Simulation summary

Task: estimate the r2SCAN+rVV10 result for a surface Hf atom (bonded to 6 O, and to F of the adsorbate; 1.5 Å below the adsorbate-free surface's top heavy atom) beside reacted MoF6 (split into F5MoO (with O from the slab, on Hf) and F (on Hf)) on hydroxylated m-HfO2(001) at a bridging OH coverage of 7.6 nm⁻² (coverage 0.95 per nm²) (remark: other products may be lower).
Answer: shortest Hf–O bond 2.01 Å, maximum bond distance r_max(Hf–O) 2.25 Å and distance from surface Hf to the bonded F atom of the adsorbate 2.16 Å